Simulation summary

| Compound | Space group | Case | Method | Remark | Result |
|---|---|---|---|---|---|
| CuAu-ordered copper indium disulfide | P-4m2 | Zn incorporated on the Cu sublattice (Zn_Cu), 1-in-8 replacement | AM05 | doubtful: it includes the strain energy of another functional's geometry | substitution energy 0.16 eV |
| hexagonal cadmium(II) telluride | P63mc | (10-10) slab, 11.9 Å slab | PET-MAD-S 1.6 (machine-learned potential) | - | surface energy 0.24 J/m2 |